DFT results

With DFT-LDA, we obtain for v_{Bi}^0 (site 1 of 2) in InBi4Se7 (P-3m1) (36-atom supercell, referenced to the pure elements) (remark: doubtful: it includes the strain energy of another functional's geometry) a defect formation energy of 0.87 eV. With DFT (PBEsol), we obtain for RbScS2 (11-20) (R-3m) (t_film = 11.4 Å) a theoretical smallest direct gap of 1.819 eV.